First-principles data

## ordered InP0.75Sb0.25 (#215), neutral In monovacancy (VIn), 32-atom cell
DFT (LDA) results
remark: doubtful
net spin moment of the cell: 0.000 μB
largest spin moment on one atom: 0.000 μB